Calculated properties

[sX-LDA] hexagonal Al1 Au2 (space group P6_3/mmc): calculated energy band gap = 0.00 eV; vs experimental value: Al1 Au2 (phase not stated): band gap = 0 eV (metallic, no gap)